Computed values

At the HISS level, cubic RuV₇ (space group #229) shows an atomic volume of 13 Å³/atom.
At the DFT-HSE06 level, trigonal MnCd₂O₃ (space group #164) shows a net magnetization of 0.8 μB per atom.
According to HLE17, monoclinic SnPb₂SrTe₃S (space group #6) (uniaxially strained by +2% along [100], zero transverse strain) has a theoretical energy band gap of 1.4 eV.
According to PET-OMat-S+D3(BJ) (machine-learned potential), triclinic C₆H₁₀Cl₄N₄Sn (space group #2) has an atomic volume of 14 Å³/atom.
At the PBEsol+DMFT level, tetragonal Mn₂HfAsP (space group #123) shows a largest screened d-shell local moment in the paramagnetic phase of 0.378 μ_B, a largest unscreened (instantaneous) d-shell local moment of 1.882 μ_B and a mass enhancement m*/m of 1.402.
At the rev-vdW-DF2 level, cubic CO₂ (carbon dioxide) (space group #205) shows an electron effective mass of 0.72 m0.
At the OFR2 level, tetragonal Au₅MnSb (space group #123) (remark: doubtful: it includes the strain energy of another functional's geometry) shows a formation energy from the elements of 0.0 eV/atom.
At the DFT-PBEsol level, Mn3P (space group Cmcm) (remark: not the ground state) shows a N(E) within ~0.2 eV of E_F of 0.891 states/eV per atom, a DOS spin polarization near E_F of -19.32 % and a maximum local spin moment of 1.834 μ_B.
According to DFT-PBEsol, anatase hafnium dioxide has a formation energy from the elements of -3.6 eV/atom. When HfO2 (phase not stated) is measured, the formation enthalpy is -271 kcal/mol (298 K).
According to DFT-r2SCAN, trigonal Eu₂H₃F (space group #164) has a theoretical energy band gap of 0.0 eV.
According to DFT-PBEsol, tetragonal CdB₂O₄ (cadmium metaborate) (space group #87) (uniaxial strain ε = -3.6% along [001]) has a hole effective mass (harmonic mean over directions) of 1.434 m0, an E(ε) − E(0) of 16.89 meV atom⁻¹ and a stress along the uniaxial loading direction (positive for tension) of -14.23 GPa.
According to DFT-PBEsol, rhombohedral Sc₂O₃ (scandium(III) oxide) (space group #148) has a ΔE (vs. R3̄c phase) of 51.81 meV atom⁻¹.
At the DFT-PBEsol level, monoclinic AuAgRh₈ (space group #10) shows a compression modulus of 252 GPa.
At the DFT-PBEsol level, monoclinic InScSe₃ (space group #11) shows a formation energy from the elements of -1.1 eV/atom.
At the DFT-r2SCAN level, monoclinic Hg₂Zn₃MgS₂Se₄ (space group #8) shows an atomic volume of 24 Å³/atom.
At the DFT-r2SCAN level, SrCaTi4O10 (space group P1) (remark: doubtful) shows a hole effective mass (harmonic mean over directions) of 3.779 m0.